## Co9TiTa2 (space group P-3m1, No. 164), under biaxial strain of +3% in the (0001) plane, other dimensions fixed
PBEsol results
remark: without LO-TO splitting
highest-frequency Γ mode without LO–TO splitting: 268 1/cm

## Al4PAs2Sb (space group R3m, No. 160)
PBEsol results
remark: without LO-TO splitting
highest-frequency Γ mode without LO–TO splitting: 431 1/cm

## ordered GeS0.5Te0.5 (space group Cm, No. 8), (001) in-plane biaxial strain of +0.5%
PBEsol results
longest Te–X distance (X = first-shell neighbor): 3.136 Å
εzz (z normal to the (001) plane): -0.397 %

## MgCd4Hg3S8 (space group P3m1)
PET-MAD-S 1.6+D3(BJ) (machine-learned potential) results
minimum optical phonon frequency ω_min at the Γ point (imaginary modes negative): 15.10 1/cm
mean phonon thermal conductivity κph at a temperature of 300 K: 1.737 W m-1 K-1
in-plane (⊥ c) lattice thermal conductivity at room temperature: 2.226 W m-1 K-1
lattice thermal conductivity parallel to c (300 K): 0.760 W m-1 K-1
lattice thermal conductivity (κxx + κyy + κzz)/3 at room temperature with one isotope per element: 1.771 W m-1 K-1

## TaFeTeSe2 (space group Pm, No. 6)
HSE06+D3(BJ) results
remark: not the ground state
density of states N(E) averaged over approximately EF ± 0.4 eV: 0.145 states/eV per atom
spin polarization P close to the Fermi level: -31.30 %
maximum spin magnetic moment on a single atom: 3.140 μ_B
formation energy referenced to the P21/m phases of FeTaTe3 and FeTaSe3: -1.703 meV atom⁻¹

## Sn3Ge3Se2Te4 (space group Cm, No. 8)
r2SCAN+rVV10 results
remark: doubtful: the cell's symmetry or starting geometry may have kept it from a lower structure
hole effective mass (harmonic mean over directions): 0.146 m_e

## Ir2SrBaGe6 (space group Amm2, No. 38)
PBEsol results
atomic volume: 20.3 Å3/atom

## CsKZn2P2 (space group P-3m1)
PBEsol on HSE06 bands + spin-orbit coupling results
electron mobility averaged over all directions at room temperature: 84.19 cm²/Vs
basal-plane electron mobility at room temperature: 101.6 cm²/Vs
μe,∥c (300 K): 49.37 cm²/Vs
μh (300 K, directional average): 48.64 cm²/Vs
μh in the basal plane at room temperature: 71.14 cm²/Vs
out-of-plane (c-axis) hole mobility at room temperature: 3.651 cm²/Vs

## V2B3 (space group Cmcm, No. 63), (001) in-plane biaxial strain of +2%
PBEsol results
minimum optical phonon frequency ω_min at the Γ point (imaginary modes negative): 183.7 1/cm

## Rb2PdCl4 (rubidium tetrachloropalladate(II)) (space group P4/mmm, No. 123), using the K2PdCl4 cell parameters
LAK results
average electron effective mass: 1.00 m_e

## InAlBaSe2Te2 (space group Ama2, No. 40)
r2SCAN+D3(BJ)-ATM results
heat of formation: -1.17 eV/atom

## Rh2CaGeP (space group I4mm, No. 107)
PBEsol results
in-plane ρλ product: 16.48 10⁻¹⁶ Ω m²
bulk resistivity × MFP, c direction: 14.49 10⁻¹⁶ Ω m²
isotropic Poisson ratio (VRH): 0.276
longitudinal wave speed cL in a polycrystal: 5.580 km s⁻¹
polycrystalline transverse sound velocity: 3.106 km s⁻¹
Debye characteristic temperature from elastic data: 405.0 K